First-principles data

PET-OMAD-S (machine-learned potential) run on MoRh2Al3 (P4/mmm, #123) finished: E_f = -0.74 eV per atom
TASK run on Al7P2As3Sb2 (R3m, #160) finished: electron effective mass = 0.33 m₀
SevenNet-0 (machine-learned potential) run on TiMoRu3Co3 (P-4m2, #115) finished: modulus of rigidity (Hill average) = 34.54 GPa, polycrystalline Young's modulus (Hill) = 98.54 GPa, elastic stiffness constant C11 = 244.2 GPa, elastic stiffness constant C12 = 214.1 GPa, elastic stiffness constant C13 = 211.3 GPa, elastic stiffness constant C33 = 244.1 GPa
hybrid DFT (HSE06) run on NbAg4 (I4/m, #87) finished: elastic stiffness constant C33 = 150.7 GPa, elastic stiffness constant C44 = 41.51 GPa, Voigt-Reuss-Hill Poisson ratio ν_VRH = 0.374, polycrystalline longitudinal elastic wave velocity vl = 4.022 km/s, polycrystalline transverse sound velocity = 1.802 km/s, Debye characteristic temperature from elastic data = 233.5 K
hybrid DFT (HSE06) run on NbAl3 (R-3m) finished: calculated energy band gap = 0.00 eV [expt.: NbAl3 (phase not stated): band gap = 0 eV (metallic, no gap)]
BEEF-vdW run on TaNbCS2 (C2/m, #12), on the lattice of TaNbCSe2 finished: DOS within ~0.2 eV of EF = 0.302 states/eV per atom
r²SCAN+D3(BJ) run on As2Se3 (C2/m, #12) finished: lowest optical-branch frequency at the BZ center (negative for an imaginary mode) = 45.16 1/cm
DFT (r2SCAN) run on Mg3Hg3Se2S4 (Cm, #8) (remark: without LO-TO splitting) finished: ω_max(Γ) = 349 1/cm